First-principles data

| Compound | Symmetry | Case | Theory | Result |
|---|---|---|---|---|
| Zr2IrCo | R-3m | - | r2SCAN | lattice parameter a 4.607 Å; c lattice constant 11.30 Å; mass density 10.40 g cm⁻³; nearest-neighbor distance averaged over all atoms 2.821 Å |
| Fe2PdPtTe8 | C2/m | -1% biaxial strain in the (001) plane | PBEsol | lattice parameter a 10.49 Å; unit-cell edge length b 7.652 Å; c lattice constant 8.539 Å; mass density 8.650 g cm⁻³; first-shell Te bond distance (max.) 2.738 Å; out-of-plane strain normal to (001) 0.857 % |
| monoclinic Au6SnTi | C2/m, No. 12 | +1.5% biaxial strain in the (001) plane | r2SCAN | lattice parameter a 9.245 Å; unit-cell edge length b 4.244 Å; c lattice constant 8.231 Å; mass density 15.47 g cm⁻³; nearest-neighbor distance averaged over all atoms 2.837 Å; shortest bond length from Au to its first coordination sphere 2.816 Å |
| tetragonal Al2Co5Ti3 | P4/mmm, No. 123 | +2.4% biaxial strain in the (001) plane | PBEsol | lattice parameter a 2.978 Å; c lattice constant 13.92 Å; mass density 6.621 g cm⁻³; nearest-neighbor distance averaged over all atoms 2.514 Å; shortest bond length from Ti to its first coordination sphere 2.499 Å; first-shell Ti bond distance (max.) 2.978 Å |